We ran r2SCAN on CuLaO2 [P6_3/mmc] and found that its calculated Eg^dir is 2.798 eV.
When AgBC4PN3 [R3m] is calculated with r2SCAN, the calculated Eg^dir is 4.157 eV.
When Ge2H12B2N2 [P2_1/c] is calculated with GW (G₀W₀@PBEsol), the calculated Eg^dir is 6.168 eV.
When tetragonal scheelite VBiO4 (-2% uniaxial strain along [001]) is calculated with HSE06, the calculated Eg^dir is 3.449 eV, the hole effective mass mh* harmonically averaged over directions is 1.049 mₑ, the elastic strain energy is 2.093 meV atom⁻¹ and the uniaxial stress σ (positive in tension) is -2.648 GPa.